* selenium dopant replacing silicon at film site 10, next to 4 Ti and 4 Si atoms, in sample 6 of an amorphous Ti0.50Si0.50 contact to silicon: PET-MAD (a learned potential, unrelaxed) segregation energy relative to the bulk -0.95 eV
* Σ27(115) CSL boundary in copper with its spacious host-atom site left vacant: PET-MAD (a learned potential) segregation energy per point defect -0.102 eV, γGB 1.82 J/m2, grain boundary excess volume 1.01 angstrom
* monolayer Pd/Ru(0001) surface with oxygen adsorbed from 1 L of O2 at 450 K: kinetic Monte Carlo on PET-MAD (a learned potential) θO 0.23 ML
* In for Si in plane 2 (site 4, with 1 Ni, 2 Ge and 2 Si as neighbours) at a contact of amorphous Ni0.50(Si,Ge)0.50 on Si0.5Ge0.5, sample 4: HSE06 + SOC segregation energy relative to the bulk -1.01 eV, electron SBH shift 0.054 eV